First-principles data

sinoite (Si₂N₂O), C–C defect pair (C_{N}–C_{N}), charge -1, spin 1/2, about C1 symmetry, nucleus: N with 3 Si at 1.71 to 1.75 Å, 5.53 Å from the atom with the most spin; hybrid DFT (HSE06); isotropic ¹⁴N hyperfine coupling a: 4.92 MHz; axial ¹⁴N hyperfine coupling b (A∥ = a + 2b): 0.63 MHz; quadrupole coupling eQVzz/h of ¹⁴N: -2.24 MHz; field-gradient asymmetry η: 0.09; net spin on the atom (in its Voronoi cell): 0.012 electrons; net s spin on the atom (in its PAW sphere): 0.002 electrons
ZrHfO₄ (#7), La–vacancy defect pair (La_{Zr}–V_{O}), 1Hf+2Zr-coordinated O site (mean 2.11 Å), net spin polarization 0 μB in the +1 charge state and 1 μB in the 0 charge state; HISS (remark: the host also self-traps holes; such barriers missed their lab check, and real ones can be far lower); Marcus capture barrier (hole capture at charge 0): 2.35 eV
reaction dmap* → CH3CHCH2N(CH3)CH3* + O* on Ni/Si-terminated NiSi(010) (axes b < a < c), dmap: 1-dimethylamino-2-propoxide; rev-vdW-DF2; C-O distance in the transition state (breaking bond): 2.14 Å; magnitude of the transition state's imaginary frequency (rigid slab): 250 cm-1; net Bader charge on the adsorbate in the transition state: -1.30 e; zero-point correction to the forward barrier: -0.14 eV
non-crystalline In-Zn oxide of metal composition In:Zn = 1:2, O atom (bonded to 2 In and 2 Zn; 3.56 Å from the defect) at an O vacancy holding two H (charge 0; as two H on metals; the missing O was bonded to 1 In and 3 Zn; nearest metals Zn at 1.9 Å, Zn at 2.0 Å, In at 2.1 Å, Zn at 2.7 Å and Zn at 2.9 Å); DFT (r2SCAN) (remark: such values missed their lab check; a learned potential made the glass); quadrupole coupling C_Q of ¹⁷O: -2.30 MHz; field-gradient asymmetry η: 0.41
4H-SiC (#186), Ga–C defect pair (Ga_{Si}–Cᵢ), 4H polytype, charge 0, spin 1/2, on the quasi-cubic site of Si, about Cs symmetry, nucleus: Si with 4 C at 1.86 to 1.90 Å, 3.27 Å from the atom with the most spin, mean of 2 alike; r²SCAN on HSE06 geometries (remark: rough, as it's sensitive to the k-mesh; the isotropic part lacks core polarization); isotropic ²⁹Si hyperfine coupling a: -12.6 MHz; axial ²⁹Si hyperfine coupling b (A∥ = a + 2b): -0.12 MHz
dried amorphous SiO2, with strained, exposed Si and 1.4 free OH per nm², reaction O-H* + InMe3 → O-InMe2* + CH4 (first ligand exchange), computational cell spanning 1.45 nm^2; HSE06-D3(BJ)//r²SCAN+rVV10 with a CCSD(T) cluster correction (remark: r2SCAN+rVV10 missed its lab check on barriers; may bind too strongly, as part of the slab is held; one patch of a glass that a learned potential made); activation barrier (from the adsorbed state): 0.67 eV; overall barrier (largest rise from any state to a later one, desorption included): 0.67 eV
non-crystalline In-Ga oxide of metal composition In:Ga = 2:1, Ga atom (bonded to 4 O; 3.48 Å from the defect) at interstitial H (charge -1; as H on metal; nearest metals Ga at 1.6 Å, In at 2.5 Å, In at 2.8 Å, In at 3.0 Å and Ga at 3.2 Å); DFT (r2SCAN) (remark: such values missed their lab check; a learned potential made the glass; usually not the lowest form at this charge); quadrupole coupling C_Q of ⁷¹Ga: -20.8 MHz; field-gradient asymmetry η: 0.40
alpha-Al2O3 (R-3c), C on Al's site next to C on O's site, charge 0, spin 1/2, about C1 symmetry; PBEsol on HSE06 geometries; net spin on all the Al atoms: 0.09 electrons; net spin on all the C atoms: 0.65 electrons; net spin on all the O atoms: 0.26 electrons